DFT results

r2SCAN + spin-orbit coupling run on Ag1 Bi1 Br6 Fr2 (Fm-3m) finished: spin-splitting energy ΔE (VB) = 0.00 meV, valence-band spin-splitting coefficient α = 0.00 eV Å, conduction band spin-splitting energy = 0.00 meV, SOC-induced spin-splitting parameter α (conduction band) = 0.00 eV Å
r2SCAN + spin-orbit coupling run on Li2HgCdF6 (Cm) finished: spin-splitting energy ΔE (VB) = 27 meV, valence-band spin-splitting coefficient α = 0.19 eV Å, conduction band spin-splitting energy = 0.00 meV